First-principles data

Compound; Symmetry; Case; Theory; Result
indium antimonide-IV; Cmcm, no. 63; point defect Ti_In (site 1 of 2), site fraction 1/12; GGA-PBEsol; "unit-cell parameter a 5.985 Å; lattice constant b 6.133 Å; c-axis lattice parameter 17.34 Å; ⟨dNN⟩ (dopant site, 8-fold coordination) 3.066 Å; volumetric strain based on volume per atom -2.648 %"
WMo2Al; P42/mmc; -; GGA-PBEsol; mean atomic volume 15.0 Å³/atom
Hf8FeCoZn2; I4/mmm; -; GAM; mean atomic volume 19.0 Å³/atom
Zn3Hg5Te8; P1, no. 1; point defect Cd_Zn (site 2 of 3), site fraction 1/6; HSE; "calculated maximum gap around the Fermi energy 0.563 eV; calculated occupied-unoccupied gap 0.563 eV"